orthorhombic FeSb3O8 in Amm2, No. 38 / r²SCAN+U / D_calc 6.22 g/cc / energy above the convex hull of competing phases 166 meV per atom / DOS(EF) 0.16 per eV per atom
Ba2CrOsO6 in P63mc / PBE+U / magnetization M 0.00 Bohr magnetons per atom
MnF2 in Fd-3m / r²SCAN+U / magnetization M 0.00 Bohr magnetons per atom
monoclinic cesium rubidium chromium oxide (Cs2RbCrO4) in P21, No. 4, species: H2O / r²SCAN+U / energy released on H2O uptake 1.28 eV per molecule / first-step H2O uptake by mass 1.8 %